According to r2SCAN, SrO₂ (strontium peroxide) (space group R3̄) has a calculated energy band gap of 2.38 eV.